First-principles data

When Ga3AlO6 (P-1) is calculated with DFT-r2SCAN, the electron density-of-states effective mass is 0.31 m_0, the effective density of states in the conduction band at 300 K is 4.2e+18 per cm³, the CB1–CB2 separation is 2.80 eV, the effective hole mass is 3.9 m_0, the hole density-of-states effective mass is 6.5 m_0 and the VB effective density of states at 300 K is 4.2e+20 per cm³. When AgScSnTe3 (Cmcm, orthorhombic) is calculated with r2SCAN+rVV10, the electron density-of-states effective mass is 0.78 m_0, the effective density of states in the conduction band at 300 K is 1.7e+19 per cm³, the CB1–CB2 separation is 0.50 eV, the effective hole mass is 0.41 m_0, the hole density-of-states effective mass is 0.89 m_0 and the VB effective density of states at 300 K is 2.1e+19 per cm³. When silver chromium diselenide (R3m, rhombohedral) is calculated with DFT-r2SCAN, the electron density-of-states effective mass is 0.65 m_0, the effective density of states in the conduction band at 300 K is 1.3e+19 per cm³, the CB1–CB2 separation within the CBM spin channel is 1.58 eV, the energy offset to the CBM of the other spin channel is 1.02 eV, the effective hole mass is 2.0 m_0 and the hole density-of-states effective mass is 3.4 m_0. We ran r2SCAN+rVV10 on RaIn2Po4 (I422, tetragonal) and found that its electron density-of-states effective mass is 0.20 m_0, its effective density of states in the conduction band at 300 K is 2.3e+18 per cm³, its CB1–CB2 separation is 1.86 eV, its effective hole mass is 0.29 m_0, its hole density-of-states effective mass is 0.52 m_0 and its VB effective density of states at 300 K is 9.5e+18 per cm³.